Simulation summary

## bare a-InGaZnO4, surface Ga atom (bonded to 3 O; 1.3 Å below the adsorbate-free surface's top heavy atom) beside reacted AlMe2Cl (split into CH3AlCl (on O) and CH3 (on O)), 0.86 nm⁻² coverage
r2SCAN on r2SCAN+rVV10 geometries results
remark: one small patch, and a learned potential made the glass; other products may be lower
Bader charge of Ga (ground state): 1.34 e
Bader charge of Ga (with the core hole, counting its charge): 1.52 e